rev-vdW-DF2 run on 4Hb-TaSe2 [P63/mmc], sheet, 2 layers (remark: doubtful: differences from other cells or methods may come from unequal k-meshes, smearings or other settings) finished: cleavage energy E_cl = 0.42 J m-2
LDA run on CrCl3 [C2/m], sheet, 2 layers (remark: doubtful: it includes the strain energy of another functional's geometry) finished: cleavage energy E_cl = 0.12 J m-2
PBE+D3(BJ) run on β-GaSe [P63/mmc], sheet, 1 layer finished: cleavage energy E_cl = 0.30 J m-2
rev-vdW-DF2 run on rucklidgeite (PbBi₂Te₄) [R3̄m], 2D sheet, 2 ML finished: cleavage energy E_cl = 0.33 J m-2
r2SCAN+D3(BJ) run on Janus SnSSe [P3m1], sheet, 5 layers finished: cleavage energy E_cl = 0.32 J m-2
LDA run on orthorhombic VOCl [Pmmn], 2D sheet, 2 ML finished: cleavage energy E_cl = 0.19 J m-2
vdW-DF2 run on r-BN, 2D sheet, number of layers: 1 finished: cleavage energy E_cl = 0.39 J m-2
PBE+D3(BJ) run on rhombohedral ZnTiSb₂ [R3m], 2D sheet, number of layers: 1 finished: cleavage energy E_cl = 0.56 J m-2